Computed values

According to r²SCAN, wurtz-kesterite copper zinc silicon sulfide has a net magnetization of 0.0 Bohr magnetons per atom.